formula, case, theory, remark, "intrinsic coercive field for forward switching, from the steepest slope of the energy path [MV/cm]", intrinsic Ec from the steepest slope of the path (backward) [MV/cm]
"HfO2 (polar orthorhombic, Pca2_1) co-doped with La on 12.5% and Ti on 6.25% of cation sites, with charge-compensating vacancies on 3.12% of the O sublattice", "stress-free, one quasi-random Hf26La4Ti2O62 cell, uniform polarization reversal with the polar and spacer layers swapping roles", DFT-LDA, the same calculation in r2SCAN+rVV10 missed its lab check; the polar phase is strongly distorted; probably an upper bound; real films switch at far lower fields, 7.7, 3.2